First-principles data

Calculations on a neutral $\mathrm{Ge_{Sr}}$ center in tetragonal BaSrGe$_{2}$O$_{6}$ (P4/mmm) (40-atom cell, μ$_{i}$ = μ$_{i}$(pure element)) with PET-MAD-S 1.6 (machine-learned potential) yield a defect formation energy of 6.13 eV.